cubic Li2PtH6 (lithium hexahydridoplatinate(IV)) (Fm-3m), (001)-plane biaxial strain: +3.6%, cell clamped out of plane
functional: DFT (r2SCAN)
energy relative to the unstrained cell: 5.011 meV/atom
mean in-plane stress, positive in tension: 2.473 GPa

wurtzite MgTe (P63mc), +3% biaxial strain in the (0001) plane, other dimensions held
functional: PET-MAD-S 1.6 (machine-learned potential)
energy relative to the unstrained cell: 14.83 meV/atom
mean in-plane stress, positive in tension: 2.220 GPa

monoclinic Sr3Al2As3P (C2), +2.4% strain applied along the [100] axis
functional: BEEF-vdW
energy relative to the unstrained cell: 3.173 meV/atom
uniaxial stress, positive in tension: 1.559 GPa

cubic In4BiSb3 (P-43m), +2.4% [001] uniaxial strain, lateral dimensions fixed
functional: MACE-MPA-0 (machine-learned potential)
energy relative to the unstrained cell: 3.388 meV/atom
uniaxial stress, positive in tension: 1.233 GPa

InS (Pnnm), -4.5% biaxial strain in the (010) plane
functional: DFT (r2SCAN)
energy relative to the unstrained cell: 19.85 meV/atom
mean in-plane stress, positive in tension: -3.004 GPa

rhombohedral ordered Ge0.375Si0.625 (R3m), +0.8% strain applied along the [0001] axis
functional: optPBE-vdW
energy relative to the unstrained cell: 0.642 meV/atom
uniaxial stress, positive in tension: 1.255 GPa

tetragonal Zn3WN4 (I-42m), -3% equibiaxial strain in (100)
functional: DFT-LDA
energy relative to the unstrained cell: 13.42 meV/atom
mean in-plane stress, positive in tension: -6.186 GPa

rhombohedral ordered Mg0.4Cd0.6S0.6Te0.4 (R3m), -0.8% strain applied along the [11-20] axis
functional: DFT (PBEsol)
energy relative to the unstrained cell: 0.252 meV/atom
uniaxial stress, positive in tension: -0.366 GPa

monoclinic Sn2O3 (ditin trioxide) (P21/c), (001)-plane biaxial strain: -2.25%, cell clamped out of plane
functional: DFT (PBEsol)
energy relative to the unstrained cell: 11.60 meV/atom
mean in-plane stress, positive in tension: -6.254 GPa

cubic Ba4Zr3PbO12 (Im-3m), +1.6% strain applied along the [111] axis
functional: SevenNet-l3i5 (machine-learned potential)
energy relative to the unstrained cell: 2.316 meV/atom
uniaxial stress, positive in tension: 2.969 GPa

monoclinic ordered Sn0.25Ge0.75Se0.25Te0.75 (Pm), -0.5% equibiaxial strain in (001)
functional: DFT-LDA
energy relative to the unstrained cell: 0.272 meV/atom
mean in-plane stress, positive in tension: -0.334 GPa

tetragonal Ti2Rh (I4/mmm), +0.5% equibiaxial strain in (100)
functional: PET-MAD-S 1.6 (machine-learned potential)
energy relative to the unstrained cell: 0.624 meV/atom
mean in-plane stress, positive in tension: 1.175 GPa

K2NiF4-type Rb2MgF4, +2% strain applied along the [100] axis
functional: DFT (r2SCAN)
energy relative to the unstrained cell: 1.429 meV/atom
uniaxial stress, positive in tension: 1.388 GPa

wurtzite CdTe (P63mc), -1% uniaxial strain along [0001]
functional: bond-order (force field)
energy relative to the unstrained cell: 0.542 meV/atom
uniaxial stress, positive in tension: -0.499 GPa

monoclinic ordered PbS0.25Se0.5Te0.25 (P2/m), +1.6% equibiaxial strain in (001)
functional: DFT (r2SCAN)
energy relative to the unstrained cell: 3.325 meV/atom
mean in-plane stress, positive in tension: 1.096 GPa

monoclinic ordered Cd0.5Hg0.5Se0.5Te0.5 (Pm), +1.6% strain applied along the [001] axis
functional: MACE-MPA-0 (machine-learned potential)
energy relative to the unstrained cell: 0.977 meV/atom
uniaxial stress, positive in tension: 0.579 GPa